Computed values

- surface reaction SiH2F_ads → SiHF_ads + H_ads on single-crystal Mo(110): rev-vdW-DF2 (remark: not checked against measurements) ΔE of reaction with adsorbates at infinite separation -0.38 eV
- bare Ru(0001), reaction Ru(dmbd)(CO)3 → C9H9O3Ru* + H* (by C-H scission; Ru(dmbd)(CO)3 = tricarbonyl(2,3-dimethylbutadiene)ruthenium) at a full inhibitor layer of ethanol (bound by EtOH → C2H5O* + ½ H2; 5.7 per nm²), 1.57 nm² cell: optB88-vdW//r2SCAN+rVV10 (remark: not checked against measurements; the inhibitors move aside, over an unknown barrier) reaction energy from the separated reactants to the adsorbed products 0.60 eV